hybrid DFT (HSE06) predicts that NbVO5 (No. 62) has a calculated widest gap in the density of states around E_F of 3.345 eV and a calculated energy of the lowest unoccupied state relative to the highest occupied state of 3.345 eV. r2SCAN+D3(BJ) predicts that a Sb-on-Si substitution (Sb_{Si}) (site 3 of 3) in Ca4Au5Si3 (No. 8) (substituted fraction x = 1/9) has an energy of substitution of -0.15 eV.